Compound  Space group  Functional  Electronic band gap (r2SCAN meta-GGA, SOC included) [eV]
Ba3Pb4Ge2  P-3m1, no. 164  r2SCAN with spin-orbit coupling  0.00
La2PtBiSb  R3m  r2SCAN with spin-orbit coupling  0.00